electron-impact dissociative attachment of SiFI gas forming SiI and F⁻ | CCSD(T)//ωB97X-D3(BJ) (remark: not checked against measurements) | thermochemical threshold energy at 0 K 2.77 eV
gas-phase dissociative electron attachment e⁻ + CuCp(C2H4) → Cu(C2H4) + Cp⁻ | PBE0-D3(BJ)//ωB97X-D3(BJ) (remark: not checked against measurements) | thermochemical threshold energy at 0 K 2.00 eV
gas-phase DI channel e⁻ + TaH2F3 → 2e⁻ + TaHF3⁺ + H | ωB97M-V//ωB97X-D3(BJ) (remark: not checked against measurements) | thermochemical threshold energy at 0 K 10.46 eV
gas-phase dissociative ionization e⁻ + GeMe3(OH) → GeMe2(OH) + CH3⁺ + 2 e⁻ | r²SCAN-D4//ωB97X-D3(BJ) (remark: not checked against measurements) | thermochemical threshold energy at 0 K 13.27 eV
gas-phase dissociative electron attachment e⁻ + i-C3F7OCH3 → (CF3)2CFOCH2 + H⁻, parent molecule: heptafluoroisopropyl methyl ether | ωB97M-V//ωB97X-D3(BJ) (remark: not checked against measurements) | thermochemical threshold energy at 0 K 3.47 eV
the gas-phase dissociative electron attachment e⁻ + Nb(NEt2) → Nb + NEt2⁻ | B2GP-PLYP-D3(BJ)//ωB97X-D3(BJ) (remark: not checked against measurements) | thermochemical threshold energy at 0 K 2.89 eV
the gas-phase dissociative electron attachment e⁻ + B(SiH3) → B + SiH3⁻ | r²SCAN-D4//ωB97X-D3(BJ) (remark: not checked against measurements; a structure keeps a stray imaginary mode) | thermochemical threshold energy at 0 K 1.23 eV
the gas-phase dissociative ionization e⁻ + WCl5(OH) → WCl4(OH) + Cl⁺ + 2 e⁻ | B2GP-PLYP-D3(BJ)//ωB97X-D3(BJ) (remark: not checked against measurements) | thermochemical threshold energy at 0 K 15.18 eV